Calculations on an O atom (of a hydroxyl; neighbours Zn at 1.99 Å (which has 4 O), Zn at 2.04 Å (6 O), In at 2.15 Å (6 O); H at 1.007 Å; 1.01 Å from the defect) at interstitial H (charge +1; as a hydroxyl; nearest metals Zn at 2.3 Å, Zn at 2.3 Å, Zn at 2.6 Å, Zn at 2.6 Å and In at 2.8 Å) in amorphous InGaZnO4 (1 eV broadening, energy scale calibrated to ZnO's measured peak) with r2SCAN with half a core hole (remark: such values missed their lab check; a learned potential made the glass) yield an oxygen K-edge XAS onset (0.25 Mb cross-section threshold) of 533.36 eV, a centre of gravity of the oxygen K-edge X-ray absorption spectrum over 528–548 eV of 540.71 eV, a location of the 1st of 4 maxima in the O K-edge absorption cross-section of 535.1 eV, an energy position of oxygen K-edge XANES peak 2 of 4 of 537.6 eV, an energy of the 3rd of 4 absorption maxima at the oxygen K edge of 541.9 eV and a 4th peak energy in O K-XANES (of 4 peaks) of 546.8 eV.